HSE06 hybrid DFT gives the point defect Pd_Co in Co2Al3Si (cobalt aluminum silicide) in Fd-3m, no. 227 (1 of 8 replaced) a density of states within about 0.4 eV of the Fermi level of 0.302 states/eV per atom. HSE06 hybrid DFT gives the Ta-W-Ru compound Ta3WRu2 in Imma, no. 74 a density of states within about 0.4 eV of the Fermi level of 0.477 states/eV per atom. GGA-PBEsol gives the neutral point defect Nb_i in Ca6NbO8 (calcium niobium oxide) in I4/mmm, no. 139 (30-atom supercell) a density of states within about 0.4 eV of the Fermi level of 0.366 states/eV per atom. r2SCAN+rVV10 predicts that the point defect Ru_Ti in β-Ti3Au in Pm-3n, no. 223 (1 of 24 replaced) has a density of states within about 0.4 eV of the Fermi level of 0.896 states/eV per atom. GGA-PBEsol predicts that the point defect Mg_In in Zr-Zn-In-Al compound ZrZnInAl in Pmmm, no. 47 (1 of 8 replaced) has a density of states within about 0.4 eV of the Fermi level of 0.281 states/eV per atom. r2SCAN+rVV10 gives the point defect Fe_W (next to 4 V and 4 W) in Nb-V-W compound NbVW2 in F-43m, no. 216 (with 25% iron) a density of states within about 0.4 eV of the Fermi level of 0.610 states/eV per atom. GGA-PBEsol gives the point defect Mg_Zn in Zr3Zn4Se (zirconium zinc selenide) in I4/mcm, no. 140 (1 of 16 replaced) a density of states within about 0.4 eV of the Fermi level of 0.498 states/eV per atom. optB88-vdW predicts that the neutral point defect Ag_Rh in Mg-Rh-Ag compound Mg4Rh2Ag3 in P-3m1, no. 164 (36-atom supercell) has a density of states within about 0.4 eV of the Fermi level of 0.320 states/eV per atom.